Task: estimate the r2SCAN+rVV10 result for Na2MgSnS4 (space group I-4).
Answer: mass per unit volume 2.65 g/cm³, signed distance to the hull of all other phases (positive above) 57 meV per atom and cohesion energy 3.64 eV per atom

Task: estimate the r²SCAN result for monoclinic CoAsP (space group P21/c).
Answer: mass per unit volume 6.46 g/cm³, signed distance to the hull of all other phases (positive above) -1 meV per atom and cohesion energy 4.07 eV per atom

Task: estimate the r²SCAN result for triclinic NeNi32Ge16Si16 (space group P1) (no spin).
Answer: mass per unit volume 7.04 g/cm³, cohesion energy 4.67 eV per atom and electronic DOS g(EF) 0.315 per eV per atom

Task: estimate the HSEsol result for monoclinic Sn4Ca7KSe16 (space group C2/m).
Answer: mass per unit volume 4.25 g/cm³ and signed distance to the hull of all other phases (positive above) 108 meV per atom

Task: estimate the r²SCAN result for monoclinic Cu2ThGe2 (space group C2/m).
Answer: mass per unit volume 9.53 g/cm³, signed distance to the hull of all other phases (positive above) -53 meV per atom, cohesion energy 4.82 eV per atom and electronic DOS g(EF) 0.21 per eV per atom

Task: estimate the r2SCAN+rVV10 result for BaCa3Ti4O12 (space group I4mm).
Answer: mass per unit volume 4.46 g/cm³, signed distance to the hull of all other phases (positive above) 50 meV per atom and cohesion energy 6.59 eV per atom

Q: What does r²SCAN give for orthorhombic Cd6Cu (space group Cmcm)?
A: The mass per unit volume is 8.74 g/cm³, the signed distance to the hull of all other phases (positive above) is 15 meV per atom, the cohesion energy is 1.46 eV per atom and the electronic DOS g(EF) is 0.29 per eV per atom.

Q: What does r²SCAN give for TiNbC (space group P3m1)?
A: The mass per unit volume is 6.22 g/cm³, the signed distance to the hull of all other phases (positive above) is 69 meV per atom, the cohesion energy is 6.87 eV per atom and the electronic DOS g(EF) is 0.56 per eV per atom.

Q: What does r²SCAN give for CoNi2 (space group Immm)?
A: The mass per unit volume is 9.26 g/cm³, the signed distance to the hull of all other phases (positive above) is 6 meV per atom, the cohesion energy is 4.66 eV per atom and the electronic DOS g(EF) is 0.74 per eV per atom.

Q: What does r²SCAN give for orthorhombic V3SiC (space group Cmcm)?
A: The mass per unit volume is 5.59 g/cm³, the signed distance to the hull of all other phases (positive above) is 26 meV per atom, the cohesion energy is 5.89 eV per atom and the electronic DOS g(EF) is 0.58 per eV per atom.

Task: estimate the r²SCAN result for tetragonal BaLi2GeTe4 (space group I-42m).
Answer: mass per unit volume 4.70 g/cm³, signed distance to the hull of all other phases (positive above) -9 meV per atom and cohesion energy 3.30 eV per atom

Task: estimate the r2SCAN+U result for Co2Mn3O8 (space group Pmn21).
Answer: mass per unit volume 5.18 g/cm³ and signed distance to the hull of all other phases (positive above) -9 meV per atom
In experiments on it, the density is 5.13 g/cm³ (orthorhombic).

Q: What does r²SCAN give for ZrMo2O8 (space group C2/c)?
A: The mass per unit volume is 4.75 g/cm³, the signed distance to the hull of all other phases (positive above) is -9 meV per atom and the cohesion energy is 6.14 eV per atom.
As measured, it has a density of 4.771 g/cm³ (monoclinic, powder, X-ray density, X-ray diffraction).

Task: estimate the r²SCAN result for tetragonal RhTa2Hf2 (space group I4/mmm).
Answer: mass per unit volume 14.91 g/cm³, signed distance to the hull of all other phases (positive above) 18 meV per atom, cohesion energy 7.19 eV per atom and electronic DOS g(EF) 0.93 per eV per atom

Q: What does r²SCAN give for orthorhombic Ta2Ba2O7 (space group Imma)?
A: The mass per unit volume is 7.62 g/cm³, the signed distance to the hull of all other phases (positive above) is 52 meV per atom and the cohesion energy is 6.88 eV per atom.

Q: What does r²SCAN give for rhombohedral Ti8O13 (space group R-3)?
A: The mass per unit volume is 4.08 g/cm³, the signed distance to the hull of all other phases (positive above) is 28 meV per atom and the cohesion energy is 6.72 eV per atom.

Q: What does r²SCAN give for cubic TaPa15N16 (space group Im-3m) (no spin)?
A: The mass per unit volume is 13.59 g/cm³, the cohesion energy is 7.31 eV per atom and the electronic DOS g(EF) is 0.434 per eV per atom.

Task: estimate the r²SCAN result for orthorhombic Sn4Tl3Au4 (space group Immm).
Answer: mass per unit volume 11.30 g/cm³, signed distance to the hull of all other phases (positive above) 10 meV per atom, cohesion energy 3.08 eV per atom and electronic DOS g(EF) 0.36 per eV per atom

Task: estimate the r²SCAN result for rhombohedral Ti5C3Se2 (space group R-3m).
Answer: mass per unit volume 5.65 g/cm³, cohesion energy 6.30 eV per atom and electronic DOS g(EF) 0.252 per eV per atom

Q: What does GGA-PBEsol give for Y3Cu4Si4 (space group Immm)?
A: The mass per unit volume is 5.86 g/cm³, the signed distance to the hull of all other phases (positive above) is -6 meV per atom and the electronic DOS g(EF) is 0.21 per eV per atom.

Task: estimate the r²SCAN result for orthorhombic Au4LaGe2 (space group Cmmm).
Answer: mass per unit volume 12.67 g/cm³, signed distance to the hull of all other phases (positive above) 13 meV per atom, cohesion energy 4.09 eV per atom and electronic DOS g(EF) 0.29 per eV per atom

Q: What does r2SCAN+rVV10 give for BiSbS3 (space group Pnma)?
A: The mass per unit volume is 5.71 g/cm³, the signed distance to the hull of all other phases (positive above) is 1 meV per atom and the cohesion energy is 3.28 eV per atom.

Q: What does r2SCAN+rVV10 give for monoclinic HfSe3 (hafnium triselenide) (space group P21/m)?
A: The mass per unit volume is 7.30 g/cm³, the signed distance to the hull of all other phases (positive above) is -14 meV per atom and the cohesion energy is 4.88 eV per atom.

Q: What does r2SCAN+U give for Mn16Si15O44(PO4) (space group P1)?
A: The mass per unit volume is 3.77 g/cm³, the signed distance to the hull of all other phases (positive above) is 39 meV per atom and the electronic DOS g(EF) is 0.03 per eV per atom.